Simulation summary

Calculations on a random substitutional Ag0.833Zn0.167 alloy with the fcc structure with r2SCAN yield a ⟨q_Bader(Ag)⟩ of -0.06 e and a ⟨q_Bader(Zn)⟩ of 0.28 e.